First-principles data

compound, space group, system, theory, remark, energy of substitution [eV]
WAlO4, C2/m, "Pb substituting for Al, 1 in 6", r2SCAN-L, doubtful: it includes the strain energy of another functional's geometry, 7.2
AgAs2LiRa, "I-4m2, no. 119", "Sb_As, sublattice concentration 1/10", SOGGA11, -, 0.2
fluorite-type NiSi2, -, "Ta_Ni, sublattice concentration 1/8", GGA-PBEsol, -, 3.0
Pd3S4Y, "Pm-3n, no. 223", "Br_S, sublattice concentration 1/16", GGA-PBEsol, -, 0.8
S3SeSnZr, "C2/m, no. 12", "Sb_Sn (next to 4 S and 2 Se), sublattice concentration 1/4", PET-OMAD-S+D3(BJ) (machine-learned potential), -, 0.6
Pd2RhSn3Y3, "P31m, no. 157", "Ge_Sn, sublattice concentration 1/9", PET-MAD-S 1.6 (machine-learned potential), -, 0.2
Hf2Pt9Zn, "P4/mmm, no. 123", "Zr_Hf, sublattice concentration 1/8", PET-MAD-S 1.6 (machine-learned potential), -, 0.2
HgZn4Te5, I-4m2, "As substituting for Te (site 1 of 3), 1 in 25", GGA-PBEsol, -, 1.1
CNTa2, "Cmc2_1, no. 36", "B_N, sublattice concentration 1/8", r²SCAN, -, 3.7
Ti2In5, P4/mbm, "Hf substituting for Ti, 1 in 8", MS0, doubtful: it includes the strain energy of another functional's geometry, 0.0
tetragonal HfO3Sr, "I4/mcm, no. 140", "vanadium incorporated on the strontium sublattice, sublattice concentration 1/8", HSE, doubtful: the cell's symmetry or starting geometry may have kept it from a lower structure, 3.5
Sb2Se2Te, "R-3m, no. 166", "Mg_Sb, sublattice concentration 1/14", rVV10, doubtful, -1.4
SrLaIr2Ga2, P-3m1, "Pt substituting for Ir, 1 in 8", r2SCAN+SOC, doubtful: it includes the strain energy of another functional's geometry, -1.0
AgCl6Fr2Sc, "I4/mmm, no. 139", "O_Cl, sublattice concentration 1/18", GGA-PBEsol, -, 1.6
Ag2GeSeTe2, Cm, "Pb substituting for Ge, 1 in 6", GGA-PBEsol, -, 0.2
Ga3AlN4, R3m, "S substituting for N (site 4 of 4), 1 in 16", DFT-LDA, doubtful: it includes the strain energy of another functional's geometry, 3.0